First-principles data

When the band of the antisymmetric deformation of CH3 bonded to Ga (4 modes per cell) at the reacting site after the step Hf-O-H* + GaMe3 → Hf-O-GaMe2* + CH4 (earlier: HfCl4 binds at O-H and loses Cl as HCl, then H2O replaces the grafted group's Cl with OH, releasing HCl (three times)) on hydroxylated (101) face of α-cristobalite SiO2 with 4.9 OH nm⁻² present as single silanols (1.6 nm² cell) is calculated with rev-vdW-DF2 (remark: not checked against measurements; the product may have lower forms), the surface-normal component of the infrared intensity per cell is 1.2 km/mol.